First-principles data

compound  theory  remark  reaction energy (each species adsorbed separately) [eV]
the reaction CHCOH* → CCOH* + H* on Ru(10-11)  optB88-vdW//rev-vdW-DF2  not checked against measurements  -0.04